We ran RPBE on Cd$_2$S$_3$SeZn$_2$ (space group #38) (remark: doubtful: it includes the strain energy of another functional's geometry) and found that its mixing enthalpy with respect to Amm2 Zn$_4$S$_3$Se and Amm2 Cd$_4$S$_3$Se is 16.06 meV atom⁻¹.